Relaxed structures from a DFT study of a free-standing (110) film of 10 cation layers cut from rock salt (Fm-3m) MgO; 2×2 cell, with 1 × (O replaced by 2 F) on each face per 50 Å² cell

They can include metastable forms, forms that only their symmetry keeps from distorting, and reference structures, such as a clean host or a free molecule. Many lattices were held, and may come from another functional. Learned potentials proposed many of the starting structures, and made any amorphous part.

A film (4 F, 40 Mg and 38 O atoms), relaxed in r2SCAN+rVV10:
82
Lattice="5.9211 0 0 0 8.3737 0 0 0 30.1" pbc="T T F"
F 3.052 6.404 7.017
Mg 2.885 8.279 7.23
O 4.368 0.201 8.323
O 1.457 8.191 8.382
O 4.448 4.137 8.519
Mg 4.373 6.08 8.524
F 1.479 4.363 8.552
Mg 1.52 6.266 8.584
Mg 4.472 2.192 8.678
Mg 0.022 0.086 9.773
O 5.884 6.286 9.82
Mg 2.925 0.091 9.949
Mg 2.965 4.103 9.935
Mg 5.915 4.119 9.923
O 2.97 6.278 9.917
O 3.01 2.102 10.014
O 5.878 2.098 10.014
Mg 1.47 2.094 11.348
O 1.473 4.212 11.381
O 4.441 4.216 11.435
Mg 1.476 6.29 11.424
Mg 4.437 6.291 11.41
O 1.467 8.36 11.374
O 4.435 8.352 11.377
Mg 4.445 2.088 11.463
Mg 2.953 0.006 12.879
Mg 5.917 0.007 12.854
O 0.001 2.096 12.901
O 2.951 2.095 12.899
Mg 2.957 4.19 12.887
Mg 5.916 4.189 12.887
O -0.001 6.287 12.867
O 2.952 6.287 12.883
O 1.474 0 14.352
O 4.436 0.001 14.353
Mg 1.475 2.097 14.359
Mg 4.437 2.099 14.374
O 1.475 4.196 14.366
O 4.436 4.195 14.372
Mg 1.475 6.285 14.366
Mg 4.437 6.284 14.363
Mg 2.955 0.005 15.83
Mg 5.917 0.004 15.828
O 2.954 2.099 15.842
O 5.918 2.099 15.845
O 2.955 6.284 15.847
O 5.917 6.284 15.837
Mg 2.956 4.191 15.851
Mg 5.915 4.192 15.85
O 1.475 0 17.31
O 4.436 0.001 17.312
Mg 1.478 2.105 17.33
Mg 4.433 2.107 17.328
O 4.434 4.196 17.329
Mg 1.477 6.278 17.329
Mg 4.435 6.277 17.326
O 1.476 4.196 17.351
Mg 0 0.006 18.762
Mg 2.952 0.009 18.759
O 2.953 2.107 18.786
O 5.92 2.109 18.787
Mg 2.959 4.192 18.829
Mg 5.906 4.188 18.819
O 2.953 6.279 18.832
O 5.92 6.272 18.781
O 1.481 8.361 20.248
O 4.433 8.358 20.248
Mg 1.447 2.117 20.346
Mg 4.46 2.093 20.316
O 4.419 4.211 20.299
Mg 1.432 6.273 20.32
Mg 4.486 6.28 20.306
O 1.502 4.223 20.45
Mg 5.918 0.031 21.611
Mg 2.956 0.109 21.557
O 2.95 1.997 21.653
O 5.91 2.038 21.682
O 0.008 6.388 21.692
F 2.956 6.509 21.676
Mg 3.038 3.914 21.802
Mg 5.788 4.207 21.84
F 4.329 4.318 23.083
